HSE06 hybrid DFT run on Ca2Nb3O8 (C2/m), Sb substituting for Nb (site 2 of 2), 1 in 6 (remark: doubtful: it includes the strain energy of another functional's geometry) finished: substitutional energy = 4.2 eV
r2SCAN+SOC run on TiNbVIr (F-43m), (110) surface, 8.7 Å film finished: work function = 4.5 eV
DFT (PBEsol) run on AuAl (Pnma), (100) surface, 12.4 Å film finished: work function = 4.4 eV
r2SCAN+rVV10 run on CoSe (P-3m1), neutral vacant Se site, 36-atom cell (remark: doubtful) finished: average nearest-neighbor outward relaxation at the defect site = -0.059 angstrom, max. displacement of host atoms = 0.266 angstrom
DFT (PBEsol) run on PdTi2Ge2 (P4/mbm), (100) surface, 9.6 Å film finished: surface energy γ = 2.0 J/m^2
HSE12 run on SrZnBiH (P3m1), (11-20) surface, 9.0 Å film finished: calculated VBM–CBM gap = 2.2 eV
LAK run on InCuSnS3 (Ama2) (remark: doubtful: it includes the strain energy of another functional's geometry) finished: formation energy per atom = -0.5 eV/atom
r2SCAN meta-GGA run on rhombohedral BaTiO3 (R3m) (remark: doubtful) finished: hole effective mass (harmonic mean over directions) = 1.679 mₑ
r2SCAN meta-GGA run on ZrNbMoN3 (P-3m1), Sn-for-Mo substitution, 1 in 8 finished: lattice constant a = 3.017 angstrom, lattice parameter c = 16.77 angstrom, mean dopant–neighbour distance over the 6 closest atoms = 2.354 angstrom, change in cell volume per atom = 1.491 %
vdW-DF-C09 run on BaCoO3 (Cmcm), (100) surface, 5.7 Å film finished: magnetic moment per atom = 0.4 μ_B/atom
BLYP run on TiTa2 (I4/mmm), Sn-for-Ta substitution, 1 in 18 (remark: doubtful: it includes the strain energy of another functional's geometry) finished: substitutional energy = -0.3 eV
HSEsol run on ordered HgSe0.5Te0.5 (I-42d), (110) surface, 4.5 Å film finished: CBM depth below vacuum = 3.8 eV
r2SCAN+D3(BJ)-ATM run on wadsleyite (Mg2SiO4) (Imma), Sb-for-Si substitution, 1 in 4 finished: total magnetic moment per cell = 1 Bohr magnetons, maximum local spin moment = 0.213 Bohr magnetons
r2SCAN meta-GGA run on WAs2 (C2/m), Nb-for-W substitution, 1 in 12 finished: lattice constant a = 9.099 angstrom, unit-cell edge length b = 3.358 angstrom, lattice parameter c = 7.710 angstrom, mean dopant–neighbour distance over the 11 closest atoms = 2.828 angstrom, change in cell volume per atom = 0.537 %
HSE06 hybrid DFT run on Rh3Co (P63/mmc), neutral vacant Co site, 24-atom cell finished: density of states within about 0.4 eV of the Fermi energy = 0.701 states/eV per atom, spin polarization near EF = -20.21 %, maximum local spin moment = 2.483 Bohr magnetons
TM run on Zr2Sn3S7Se3 (Cm), atomically thin sheet, 1 layer (remark: doubtful: it includes the strain energy of another functional's geometry) finished: formation energy per atom = -0.9 eV/atom
r2SCAN meta-GGA run on Ta5Mo4Ni (P4/mmm), (110) surface, 9.0 Å film finished: surface energy γ = 2.7 J/m^2
DFT-LDA run on KLiCu2Cl4 (I222) finished: calculated largest energy gap near the Fermi level = 2.139 eV, calculated ε(lowest unoccupied) − ε(highest occupied) = 2.139 eV
DFT-LDA run on Cu2SnSSe2 (Cm), As-for-S substitution, 1 in 6 finished: calculated ε(lowest unoccupied) − ε(highest occupied) = 0.000 eV
SevenNet-l3i5 (machine-learned potential) run on Sc2Ni2Zn (Immm), (010) surface, 7.7 Å film finished: surface energy γ = 1.4 J/m^2
PBEsol+D3(BJ) run on BeP2 (P21/c), (001) surface, 10.3 Å film (remark: doubtful: it includes the strain energy of another functional's geometry) finished: surface energy γ = 1.5 J/m^2
HSE06 hybrid DFT run on Sc3Cu2Zn (P-3m1) finished: density of states within about 0.4 eV of the Fermi energy = 0.542 states/eV per atom
r2SCAN meta-GGA run on Fe2IrAl3 (P4/mmm) (remark: doubtful: the run may have ended in a false, metastable or unconverged electronic or spin state) finished: elastic stiffness coefficient c11 = 6.00 GPa, elastic stiffness coefficient c12 = -86.24 GPa, elastic stiffness coefficient c13 = 176.4 GPa
DFT-LDA run on Pt4Pd3 (Immm), (100) surface, 6.9 Å film finished: density of states within about 0.2 eV of the Fermi energy = 1.923 states/eV per atom